Relaxed structures from a DFT study of these cases:
- H2 adsorbed on β-Si3N4(0001) with 6.0 OH and 6.0 NH per nm², carrying the product of O-H* + Ru(PhEt)(Et-chd) → O-Ru(PhEt)(Et-chd·H)*
- the reaction Ru(PhEt)(Et-chd·H)* + H2 → RuH(PhEt)* + Et-chd·H2 on β-Si3N4(0001) with 6.0 OH and 6.0 NH per nm², carrying the product of O-H* + Ru(PhEt)(Et-chd) → O-Ru(PhEt)(Et-chd·H)*
- the reaction Ru(PhEt)(Et-chd·H)* + H2 → RuH(PhEt)(Et-chd·H)* + H* (with that H on an atom that held the fragment) on β-Si3N4(0001) with 6.0 OH and 6.0 NH per nm², carrying the product of O-H* + Ru(PhEt)(Et-chd) → O-Ru(PhEt)(Et-chd·H)*
- the reaction Ru(PhEt)(Et-chd·H)* + H2 → Ru(Et-chd·H)(H2)* + PhEt (with further changes of bonds) on β-Si3N4(0001) with 6.0 OH and 6.0 NH per nm², carrying the product of O-H* + Ru(PhEt)(Et-chd) → O-Ru(PhEt)(Et-chd·H)*

They can include metastable forms and reference structures, such as a clean host or a free molecule. Learned potentials proposed many of the starting structures, and made any amorphous part.

A slab (C16H60N60O9RuSi45), relaxed in r2SCAN+rVV10 with the first 60 atoms held:
191
Lattice="13.1581 0 0 -6.5791 11.3953 0 0 0 30" pbc="T T F"
H 10.907 0.976 6
H 6.859 1.361 6
H 1.971 1.461 6
H 4.328 4.775 6
H 0.28 5.159 6
H 8.55 5.26 6
H -2.251 8.573 6
H 6.859 8.958 6
H 1.971 9.058 6
H 4.546 1.866 6.36
H -0.657 2.727 6.36
H 9.269 3.005 6.359
H -2.033 5.664 6.36
H 5.922 6.525 6.36
H 2.689 6.803 6.359
H 4.546 9.463 6.36
H -0.657 10.323 6.36
H -3.89 10.602 6.359
N 8.772 0 7.197
Si 10.487 0.212 7.197
Si 7.731 1.379 7.197
Si 1.52 2.207 7.197
N -0.203 2.392 7.197
N 4.609 2.426 7.197
N 8.752 2.779 7.197
N 2.193 3.798 7.197
Si 3.908 4.011 7.197
Si 1.152 5.177 7.197
Si 8.099 6.006 7.197
N -1.97 6.225 7.197
N 6.376 6.191 7.197
N 2.173 6.577 7.197
N -4.386 7.597 7.197
Si -2.672 7.809 7.197
Si 7.731 8.975 7.197
Si 1.52 9.804 7.197
N -0.203 9.989 7.197
N 4.609 10.023 7.197
N -4.406 10.375 7.197
N 4.386 0 8.649
N 10.985 1.02 8.649
N 1.97 1.372 8.649
N 6.783 1.406 8.649
Si 5.059 1.591 8.649
Si -1.152 2.42 8.649
Si 9.251 3.586 8.649
N -2.193 3.799 8.649
N 4.406 4.818 8.649
N 0.203 5.205 8.649
N 8.549 5.171 8.649
Si -1.52 5.389 8.649
Si 5.427 6.218 8.649
Si 2.672 7.384 8.649
N 4.386 7.597 8.649
N -2.173 8.617 8.649
N 1.97 8.969 8.649
N 6.782 9.003 8.649
Si 5.059 9.188 8.649
Si -1.152 10.017 8.649
Si -3.908 11.183 8.649
N 8.772 0 10.125
Si 10.493 0.197 10.096
Si 7.739 1.392 10.099
Si 1.512 2.211 10.109
N -0.217 2.396 10.101
N 4.617 2.414 10.096
N 8.767 2.79 10.099
N 2.195 3.804 10.12
Si 3.914 3.999 10.098
Si 1.161 5.19 10.094
Si 8.083 6.006 10.099
N -1.968 6.208 10.096
N 6.357 6.188 10.1
N 2.184 6.592 10.098
N -4.385 7.593 10.12
Si -2.666 7.797 10.101
Si 7.737 8.981 10.097
Si 1.5 9.806 10.098
N -0.223 9.994 10.102
N 4.613 10.004 10.099
N -4.397 10.384 10.098
N 11.001 0.991 11.548
N 0.217 5.23 11.543
N 6.79 8.97 11.54
N 4.382 0.008 11.64
N 1.958 1.396 11.564
N 6.798 1.437 11.552
Si 5.073 1.588 11.557
Si -1.154 2.402 11.566
Si 9.249 3.603 11.56
N 4.416 4.791 11.554
N 8.518 5.17 11.552
Si -1.506 5.384 11.555
Si 5.414 6.203 11.563
Si 2.663 7.405 11.559
N -2.168 8.594 11.556
N 1.937 8.974 11.552
Si 5.081 9.174 11.556
Si -1.178 10.009 11.563
Si -3.925 11.206 11.562
N -2.188 3.793 11.659
N 4.38 7.593 11.66
N -4.452 10.344 12.924
Si 10.466 0.213 13.006
Si 7.731 1.364 13.017
N -0.17 2.419 12.992
N 4.558 2.434 12.973
N 8.772 2.73 12.969
Si 3.881 4.014 13.015
Si 1.154 5.162 13.004
Si 8.115 6.019 13.018
N -2.036 6.233 12.953
N 6.407 6.218 12.977
N 2.186 6.534 12.967
Si -2.691 7.831 13.032
Si 7.733 8.969 13.012
Si 1.525 9.816 13.016
N -0.176 10.027 12.969
N 4.564 10.031 12.965
Si 1.548 2.181 13.072
N 8.768 -0.001 13.156
N 2.182 3.802 13.162
N 8.768 7.6 13.159
H 4.024 1.808 13.584
H 9.555 2.618 13.614
H -0.459 3.176 13.613
H -2.513 5.61 13.603
H 2.967 6.428 13.614
H 6.111 6.952 13.621
H 4.092 9.407 13.619
H -0.491 10.73 13.637
H -4.365 10.931 13.755
H 11.829 1.474 14.122
H -0.607 5.79 14.12
H 5.976 1.944 14.167
H 8.459 4.213 14.189
H 5.273 5.21 14.199
H 1.872 8.022 14.211
H -1.254 8.96 14.213
H 6.017 9.584 14.206
O 10.942 1.095 14.295
O 2.107 1.326 14.31
O 6.745 1.36 14.317
O 4.365 4.876 14.32
O 0.142 5.183 14.286
O 8.629 5.164 14.315
O 2.04 8.975 14.32
O 6.753 8.959 14.324
O -2.145 8.598 14.355
H 4.216 0.093 14.803
H -4.084 10.087 15.478
H 0.045 1.569 15.626
C 4.126 0.096 15.891
H 0.217 0.734 15.874
H 4.248 2.33 15.869
Ru 1.595 1.582 16.329
H 10.809 3.989 16.261
C -3.532 10.477 16.33
H -1.465 11.212 16.279
C 3.799 1.489 16.393
H -0.068 4.831 16.647
H 4.178 10.693 16.566
C -1.623 3.373 16.782
H -3.072 9.6 16.802
H 5.848 10.175 16.809
C -0.35 3.845 16.989
H 10.133 1.761 17.103
H 4.928 4.052 17.141
H 3.218 4.422 17.058
C 11.145 2.11 17.275
C 4.892 10.338 17.312
C -4.444 11.166 17.304
H -5.297 10.575 17.632
C 3.375 1.685 17.708
C 0.6 3.059 17.699
C 4.027 4.163 17.745
H 4.544 9.375 17.688
C 12.029 1.313 17.963
H 1.439 3.577 18.141
C 0.209 1.78 18.187
C 2.979 0.402 18.404
H 4.182 5.005 18.42
C 3.721 2.894 18.529
C 5.028 11.353 18.456
H -2.729 11.179 18.676
H 10.643 0.041 18.966
H 0.755 1.313 18.992
H 4.6 2.617 19.128
H 5.748 10.986 19.193
H 2.435 0.6 19.328
H 2.933 3.074 19.27

A slab (C16H58N60O9RuSi45), relaxed in r2SCAN+rVV10 with the first 60 atoms held:
189
Lattice="13.1581 0 0 -6.5791 11.3953 0 0 0 30" pbc="T T F"
H 10.907 0.976 6
H 6.859 1.361 6
H 1.971 1.461 6
H 4.328 4.775 6
H 0.28 5.159 6
H 8.55 5.26 6
H -2.251 8.573 6
H 6.859 8.958 6
H 1.971 9.058 6
H 4.546 1.866 6.36
H -0.657 2.727 6.36
H 9.269 3.005 6.359
H -2.033 5.664 6.36
H 5.922 6.525 6.36
H 2.689 6.803 6.359
H 4.546 9.463 6.36
H -0.657 10.323 6.36
H -3.89 10.602 6.359
N 8.772 0 7.197
Si 10.487 0.212 7.197
Si 7.731 1.379 7.197
Si 1.52 2.207 7.197
N -0.203 2.392 7.197
N 4.609 2.426 7.197
N 8.752 2.779 7.197
N 2.193 3.798 7.197
Si 3.908 4.011 7.197
Si 1.152 5.177 7.197
Si 8.099 6.006 7.197
N -1.97 6.225 7.197
N 6.376 6.191 7.197
N 2.173 6.577 7.197
N -4.386 7.597 7.197
Si -2.672 7.809 7.197
Si 7.731 8.975 7.197
Si 1.52 9.804 7.197
N -0.203 9.989 7.197
N 4.609 10.023 7.197
N -4.406 10.375 7.197
N 4.386 0 8.649
N 10.985 1.02 8.649
N 1.97 1.372 8.649
N 6.783 1.406 8.649
Si 5.059 1.591 8.649
Si -1.152 2.42 8.649
Si 9.251 3.586 8.649
N -2.193 3.799 8.649
N 4.406 4.818 8.649
N 0.203 5.205 8.649
N 8.549 5.171 8.649
Si -1.52 5.389 8.649
Si 5.427 6.218 8.649
Si 2.672 7.384 8.649
N 4.386 7.597 8.649
N -2.173 8.617 8.649
N 1.97 8.969 8.649
N 6.782 9.003 8.649
Si 5.059 9.188 8.649
Si -1.152 10.017 8.649
Si -3.908 11.183 8.649
N 8.771 0.001 10.126
Si 10.493 0.195 10.096
Si 7.737 1.392 10.099
Si 1.515 2.204 10.128
N -0.214 2.392 10.095
N 4.617 2.414 10.096
N 8.764 2.791 10.097
N 2.196 3.8 10.126
Si 3.914 3.999 10.1
Si 1.163 5.187 10.092
Si 8.082 6.008 10.097
N -1.968 6.211 10.091
N 6.355 6.184 10.101
N 2.185 6.59 10.097
N -4.386 7.595 10.118
Si -2.668 7.799 10.099
Si 7.737 8.985 10.099
Si 1.501 9.806 10.097
N -0.223 9.994 10.1
N 4.612 10.002 10.099
N -4.398 10.389 10.103
N 11.002 0.987 11.547
Si -1.16 2.4 11.548
N 0.217 5.232 11.538
Si -1.507 5.381 11.542
N 6.792 8.968 11.541
N 4.381 0.008 11.637
N 1.947 1.398 11.603
N 6.8 1.44 11.555
Si 5.072 1.588 11.557
Si 9.248 3.608 11.554
N -2.191 3.792 11.64
N 4.411 4.788 11.562
N 8.517 5.174 11.551
Si 5.413 6.199 11.565
Si 2.666 7.406 11.554
N -2.168 8.596 11.552
N 1.94 8.975 11.551
Si 5.084 9.171 11.555
Si -1.178 10.012 11.559
Si -3.931 11.211 11.573
N 4.383 7.591 11.657
N -2.046 6.222 12.938
N -4.46 10.361 12.941
Si 10.479 0.212 13.011
Si 7.742 1.369 13.014
N -0.192 2.441 12.973
N 4.549 2.433 12.973
N 8.782 2.734 12.964
Si 3.866 4.011 13.024
Si 1.154 5.167 12.998
Si 8.116 6.025 13.016
N 6.407 6.217 12.978
N 2.195 6.531 12.96
Si -2.685 7.824 13.024
Si 7.736 8.976 13.015
Si 1.532 9.821 13.014
N -0.169 10.036 12.961
N 4.563 10.027 12.962
Si 1.519 2.169 13.143
N 8.779 0.004 13.165
N 2.168 3.798 13.188
N -4.386 7.607 13.158
H -0.495 3.237 13.527
H 4.037 1.8 13.591
H 9.563 2.63 13.61
H -2.526 5.601 13.59
H 2.977 6.424 13.605
H 6.112 6.953 13.62
H 4.095 9.401 13.617
H -0.49 10.733 13.632
H -4.492 11.001 13.746
H 11.88 1.462 14.076
H -0.626 5.848 14.059
H 5.989 1.959 14.154
H 8.459 4.223 14.199
H 5.271 5.205 14.195
H 1.872 8.019 14.195
H -1.211 8.943 14.162
H 6.022 9.589 14.211
O 10.997 1.084 14.295
O 6.761 1.384 14.317
O 4.365 4.87 14.328
O 0.124 5.25 14.265
O 8.631 5.175 14.314
O -2.089 8.563 14.337
O 2.038 8.971 14.317
O 6.751 8.954 14.324
O 1.934 1.313 14.429
H 4.157 0.068 14.478
H -0.364 3.402 15.345
H -4.087 10.119 15.374
C 4.245 0.017 15.563
H 4.519 2.246 15.708
H -1.314 11.069 15.778
C -3.375 10.43 16.131
C 4.094 1.379 16.207
C 0.101 3.091 16.263
H 1.361 4.838 16.332
H 12.101 1.267 16.364
H -2.886 9.512 16.476
Ru 1.948 1.688 16.648
C 1.082 3.912 16.809
C -0.314 1.872 16.863
H 6.121 10.322 17.136
C -4.06 11.114 17.269
C 3.973 1.46 17.599
H 4.591 11.073 17.588
H -4.889 10.546 17.687
H 6.641 1.946 17.76
H 4.662 3.476 17.783
C 1.753 3.408 17.945
C 5.519 10.657 17.983
C 0.218 1.471 18.103
C 3.578 0.166 18.271
C 4.648 2.554 18.37
H 2.577 3.966 18.366
H -2.166 10.848 18.378
C 1.275 2.25 18.636
H 5.259 9.781 18.578
C 6.089 2.133 18.683
C 12.854 0.271 18.838
H 6.606 2.915 19.24
H 3.18 0.354 19.271
H 6.113 1.22 19.281
H 4.125 2.759 19.311
H -6.047 11.181 19.35
H 12.199 0.645 19.634
H 1.745 1.945 19.563

A slab (C16H58N60O9RuSi45), relaxed in r2SCAN+rVV10 with the first 60 atoms held:
189
Lattice="13.1581 0 0 -6.5791 11.3953 0 0 0 30" pbc="T T F"
H 10.907 0.976 6
H 6.859 1.361 6
H 1.971 1.461 6
H 4.328 4.775 6
H 0.28 5.159 6
H 8.55 5.26 6
H -2.251 8.573 6
H 6.859 8.958 6
H 1.971 9.058 6
H 4.546 1.866 6.36
H -0.657 2.727 6.36
H 9.268 3.005 6.359
H -2.033 5.664 6.36
H 5.922 6.525 6.36
H 2.69 6.803 6.359
H 4.546 9.463 6.36
H -0.657 10.323 6.36
H -3.89 10.602 6.359
N 8.772 0 7.197
Si 10.487 0.212 7.197
Si 7.731 1.378 7.197
Si 1.52 2.207 7.197
N -0.203 2.392 7.197
N 4.609 2.426 7.197
N 8.752 2.779 7.197
N 2.193 3.798 7.197
Si 3.908 4.011 7.197
Si 1.152 5.177 7.197
Si 8.099 6.006 7.197
N -1.97 6.225 7.197
N 6.376 6.19 7.197
N 2.173 6.577 7.197
N -4.386 7.597 7.197
Si -2.672 7.809 7.197
Si 7.731 8.975 7.197
Si 1.52 9.804 7.197
N -0.203 9.989 7.197
N 4.609 10.023 7.197
N -4.406 10.375 7.197
N 4.386 0 8.649
N 10.985 1.02 8.649
N 1.97 1.372 8.649
N 6.782 1.406 8.649
Si 5.059 1.591 8.649
Si -1.152 2.42 8.649
Si 9.251 3.586 8.649
N -2.193 3.798 8.649
N 4.406 4.818 8.649
N 0.203 5.205 8.649
N 8.549 5.171 8.649
Si -1.52 5.39 8.649
Si 5.427 6.218 8.649
Si 2.672 7.384 8.649
N 4.386 7.597 8.649
N -2.173 8.617 8.649
N 1.97 8.969 8.649
N 6.782 9.003 8.649
Si 5.059 9.188 8.649
Si -1.152 10.017 8.649
Si -3.908 11.183 8.649
N 8.77 0.001 10.126
Si 10.492 0.195 10.096
Si 7.737 1.392 10.099
Si 1.515 2.204 10.129
N -0.214 2.392 10.096
N 4.617 2.414 10.096
N 8.764 2.791 10.097
N 2.195 3.8 10.126
Si 3.913 3.999 10.101
Si 1.162 5.186 10.093
Si 8.082 6.008 10.097
N -1.968 6.211 10.091
N 6.355 6.184 10.101
N 2.185 6.59 10.097
N -4.386 7.595 10.118
Si -2.668 7.799 10.099
Si 7.737 8.985 10.099
Si 1.5 9.806 10.097
N -0.223 9.994 10.1
N 4.612 10.003 10.099
N -4.398 10.39 10.104
N 11.002 0.986 11.546
Si -1.16 2.4 11.548
N 0.217 5.232 11.54
Si -1.507 5.381 11.543
N 6.792 8.969 11.542
N 4.38 0.009 11.637
N 1.945 1.398 11.605
N 6.799 1.44 11.554
Si 5.072 1.588 11.557
Si 9.247 3.608 11.554
N -2.191 3.793 11.641
N 4.41 4.788 11.561
N 8.517 5.174 11.551
Si 5.412 6.199 11.565
Si 2.667 7.406 11.554
N -2.169 8.597 11.552
N 1.939 8.974 11.551
Si 5.084 9.171 11.555
Si -1.179 10.012 11.559
Si -3.932 11.212 11.575
N 4.383 7.591 11.657
N -2.046 6.223 12.939
N -4.459 10.361 12.944
Si 10.477 0.212 13.01
Si 7.741 1.369 13.014
N -0.193 2.441 12.975
N 4.548 2.433 12.972
N 8.782 2.733 12.964
Si 3.865 4.011 13.024
Si 1.154 5.167 13
Si 8.115 6.025 13.016
N 6.406 6.219 12.978
N 2.197 6.531 12.96
Si -2.685 7.824 13.024
Si 7.737 8.977 13.016
Si 1.531 9.82 13.014
N -0.17 10.036 12.961
N 4.563 10.026 12.962
Si 1.519 2.169 13.146
N 8.778 0.003 13.163
N 2.167 3.797 13.189
N -4.386 7.607 13.158
H -0.497 3.236 13.531
H 4.037 1.8 13.59
H 9.563 2.63 13.611
H -2.525 5.602 13.591
H 2.979 6.424 13.605
H 6.111 6.954 13.621
H 4.094 9.401 13.617
H -0.49 10.734 13.631
H -4.489 10.999 13.75
H 11.877 1.466 14.068
H -0.624 5.853 14.061
H 5.991 1.959 14.158
H 8.458 4.224 14.199
H 5.272 5.204 14.194
H 1.87 8.017 14.192
H -1.213 8.945 14.163
H 6.021 9.589 14.211
O 10.995 1.086 14.291
O 6.762 1.382 14.317
O 4.365 4.871 14.326
O 8.631 5.174 14.314
O 0.127 5.256 14.269
O -2.091 8.564 14.338
O 2.035 8.969 14.316
O 6.75 8.955 14.324
O 1.934 1.314 14.434
H 4.153 0.071 14.478
H -0.35 3.441 15.351
H -4.079 10.12 15.399
C 4.247 0.031 15.563
H 4.496 2.263 15.686
H -1.307 11.097 15.776
C -3.357 10.437 16.146
C 4.083 1.396 16.198
H 12.097 1.274 16.298
C 0.097 3.101 16.268
H 1.36 4.841 16.407
H -2.857 9.523 16.484
Ru 1.947 1.681 16.659
C -0.328 1.865 16.826
C 1.07 3.901 16.852
H 6.179 10.29 17.024
C -4.027 11.124 17.29
H 4.612 11.005 17.407
C 3.998 1.489 17.593
H -4.843 10.552 17.728
H 4.563 3.547 17.795
C 5.525 10.597 17.843
C 1.719 3.362 17.988
C 0.173 1.429 18.064
H 5.799 2.377 18.142
C 3.618 0.198 18.275
C 4.735 2.596 18.308
H 2.534 3.908 18.441
H 5.25 9.706 18.408
H -2.113 10.894 18.387
C 1.223 2.189 18.64
C 12.795 0.21 18.753
H 3.218 0.381 19.273
H -6.125 11.127 19.302
H 12.092 0.559 19.519
H 1.665 1.856 19.57
C 4.522 2.721 19.812
H 3.495 2.969 20.082
H 5.163 3.505 20.216
H 4.78 1.792 20.322
